H solute at the (10-13)[1-210] STGB in hcp Ru, with 1.5 solute atoms per square nanometre | RPBE (remark: the same calculation in r2SCAN missed its lab check) | segregation energy from its most stable site in bulk Ru (negative if bound) (most stable site): -0.22 eV